Calculated properties

[HSE06 hybrid DFT] 1T-hafnium disulfide, Sr_Hf defect: highest stable charge = 2 e, lowest stable charge = -2 e
[HISS] an N vacancy near the interface of SiO2 on GaN(1-100), 4.4 Å into the GaN from interface 1, at a site bonded to 4 Ga (remark: one site in one model; the same calculation in HSE06 missed its lab check): effective correlation energy U (charge +2) = -0.02 eV, effective correlation energy U (charge +1) = 2.67 eV, effective correlation energy U (charge 0) = 0.15 eV
[r2SCAN-D4/SMD//B3LYP-D4 with no outer waters] aqueous conversion of [VO(NH2OH)(H2O)4]²⁺ (distorted octahedral, doublet, ligand bound by 1 O on N, protonated at amine N) to [VO(NH2OH)(H2O)3]²⁺ (trigonal bipyramidal, doublet, ligand bound by 1 O on N, protonated at amine N), balanced by liquid water; ligand, in any protonation state: hydroxylamine (remark: not checked against measurements): standard Gibbs energy change at 25 °C = 13.4 kJ/mol
[r2SCAN on HSE06 geometries] wurtzite gallium nitride, Mg_Ga–Li_Ga center, charge -1, spin 1, about Cs symmetry, nucleus: Ga with 4 N at 1.95 Å, 5.99 Å from the atom with the most spin (remark: the isotropic part lacks core polarization; in a test radical the isotropic part was over 25% off the all-electron value): isotropic ⁶⁹Ga hyperfine coupling a = -7.82 MHz, axial ⁶⁹Ga hyperfine coupling b (A∥ = a + 2b) = 0.29 MHz
[DFT (PBEsol)] single Co adatom on the Al(111) surface alloy with 25 at.% Mo in the outermost layer (remark: the adatom is metastable, as it's lower once it enters or rearranges the surface; the adatom is partly embedded, or the surface buckles under it; functionals disagree on its spin; the added element's arrangement is assumed): distance to the nearest Mo atom (at its lowest site) = 2.24 Å, height above the clean surface's outermost atom (at its lowest site) = 0.54 Å, Bader charge (at its lowest site) = -1.77 e, magnitude of its Hirshfeld spin moment (at its lowest site) = 0.00 μB
[r2SCAN+rVV10] freestanding (101)-oriented HfO2 thin film 12 cation layers thick, cut from the ferroelectric orthorhombic Pca2_1 phase, polar axis [001], positive face: F⁻ added, negative face: O → F, 1 each per 36 Å² (remark: not checked against measurements; the bare film is only metastable): energy change from the bare film (per pair of charges put on the faces, taking up HF and giving off H2O, negative if favorable) = -5.193 eV, change in ionisation energy from the bare film (from the bulk band edge, mean of both faces) = 0.54 eV
[r2SCAN on r2SCAN+rVV10 geometries] hydroxylated hexagonal La2O3(0001), with 10.0 OH per nm², surface O atom (bonded to 2 H and 2 La; donating 2 H bonds to O; 0.3 Å above the adsorbate-free surface's top heavy atom) beside reacted HCl (split into Cl (on La) and H (on O)), coverage 0.83 per nm² (remark: one of several forms of this termination; the surface is metastable, as it has a lower form; other products may be lower): Bader charge of O (ground state) = -1.37 e
[ωB97M-V/SMD//B3LYP-D4] scission of the B–O bond in the borosilicate glass model cluster BF2-OSi(OH)3 by aqueous H2F3⁻, extra explicit waters: 3, etchant: 1 M, mechanism: associative (remark: this method missed its lab check): Gibbs energy barrier at 25 °C (largest rise from the reactants or any minimum reached first, even off the path) = 91.1 kJ/mol, log10 of the Eyring rate per bond in s⁻¹ (25 °C, 1 mol/L of etchant) = -3.2, log10 of the second-order Eyring rate constant per bond in L mol⁻¹ s⁻¹ (25 °C, dilute limit) = 8.7
[HSE06 hybrid DFT] monoclinic As2Se3 [P21/c], Re on As's site, on the 4e site with 3 Se neighbours at a mean 2.43 Å (remark: a lower state may be missing): zero phonon line (hole capture at charge -1) = 1.31 eV, relaxation energy (hole capture at charge -1) = 0.35 eV, mean phonon energy (hole capture at charge -1) = 19 meV, lower bound on the Huang Rhys factor (hole capture at charge -1) = 18.5, classical barrier to nonradiative capture (hole capture at charge -1) = 0.65 eV, emission peak if radiative (hole capture at charge -1) = 0.96 eV
[HISS] beta-silicon nitride [P63/m], C_N–B_Si center, nitrogen site having 3 silicon neighbours, mean distance 1.74 Å, excess of spin-up over spin-down worth 1 μB at charge -1 and 0 μB at charge -2, charge -1 relaxed to a metastable form (remark: the pair isn't bound at some charges; such values missed their lab check): relaxation energy (charge -1, from the geometry of charge -2) = 0.85 eV, Huang Rhys factor (charge -1, from the geometry of charge -2) = 9.8, effective phonon energy (charge -1, along the -1/-2 configuration coordinate) = 78 meV, relaxation energy (charge -2, from the geometry of charge -1) = 0.83 eV, Huang Rhys factor (charge -2, from the geometry of charge -1) = 9.5, effective phonon energy (charge -2, along the -1/-2 configuration coordinate) = 79 meV
[HSE06 hybrid DFT] wurtzite zinc oxide, Sn_Zn–Mg_Zn center, charge +1, spin 1/2, about Cs symmetry, nucleus: Sn with 4 O at 2.02 to 2.03 Å, part of the defect and with the most spin (remark: probably depends on the cell's size): net spin on the atom (in its Voronoi cell) = 0.188 electrons, net s spin on the atom (in its PAW sphere) = 0.196 electrons, net p spin on the atom (in its PAW sphere) = -0.012 electrons, net d spin on the atom (in its PAW sphere) = -0.002 electrons, net f spin on the atom (in its PAW sphere) = 0.024 electrons
[HSE06 hybrid DFT] diamond-cubic Ge [Fd-3m], Cr on Ge's site, at the measured lattice, charge 0, spin 1, about Td symmetry, nucleus: Ge with 4 Ge at 2.44 to 2.45 Å, 4.01 Å from the atom with the most spin, mean of 12 alike (remark: may be spin-contaminated; the isotropic part lacks core polarization): isotropic ⁷³Ge hyperfine coupling a = -2.49 MHz, axial ⁷³Ge hyperfine coupling b (A∥ = a + 2b) = 0.48 MHz
[binary-encounter-Bethe (BEB) theory on G0W0 levels//ωB97X-D3(BJ)] gaseous Pt(allyl)2, name: bis(allyl)platinum (remark: not checked against measurements): electron-impact ionization rate coefficient (Maxwellian electrons, kT = 2 eV) = 1.3e-15 m³/s, electron-impact ionization rate coefficient (Maxwellian electrons, kT = 3 eV) = 8.2e-15 m³/s, electron-impact ionization rate coefficient (Maxwellian electrons, kT = 5 eV) = 4.3e-14 m³/s, electron-impact ionization rate coefficient (Maxwellian electrons, kT = 10 eV) = 1.9e-13 m³/s
[RPBE//rev-vdW-DF2] the reaction MeCpH* → (MeCp)* + H* on Hf/N-terminated HfN(100), MeCpH: 1-methylcyclopentadiene (remark: not checked against measurements): reaction energy (each species adsorbed separately) = -0.66 eV
[PBEsol (partly with r2SCAN force constants) + T-matrix] rock-salt magnesium oxide, Hf_Mg defect, q = +1, 1 unpaired spin (remark: not checked against measurements; the defect's scattering is probably a little low; a charged defect's resonance can depend on the cell's size; leaves out scattering by the defect's spin or reorientation; the force constants are rough; sensitive to a small gap between the defect's levels): lowest resonant phonon-scattering frequency (sharp or broad, from the scattering phase shifts) = 3.6 THz
[r2SCAN meta-GGA] amorphous ternary oxide containing gallium and zinc in a mole ratio of 1 to 1, 12 O atoms (those within 4 Å of the defect) at an O vacancy (charge 0; the missing O was bonded to 3 Ga; nearest metals Ga at 1.5 Å, Ga at 1.9 Å, Ga at 2.1 Å, Zn at 3.2 Å and Zn at 3.6 Å) (remark: not checked against measurements; a learned potential made the glass; includes a lasting rearrangement of the glass): mean initial-state O 1s binding-energy shift (relative to the same atoms without the defect) = -0.14 eV